First-principles data

* monoclinic Ge2SeTe (Cm), Cm chemical order, 50% hetero-pairs: LDA (remark: doubtful: it includes the strain energy of another functional's geometry) energy relative to the Cm order with 39% unlike pairs -8.873 meV/atom
* orthorhombic Sr2HfTiO6 (Pmm2): PBE volume 13 Å³/atom